Task: estimate the r2SCAN+U result for NbMnSbO$_{6}$ (space group Cmmm).
Answer: lower of the donor d fraction at the top of the valence band and the acceptor d fraction at the bottom of the conduction band 54 %

Task: estimate the r2SCAN result for SrFeZn$_{2}$H$_{8}$ (strontium iron zinc hydride) (space group P-3m1).
Answer: calculated density 4.46 g cm⁻³, energy above the lowest-energy combination of other phases 37 meV/atom and cohesion energy 2.53 eV/atom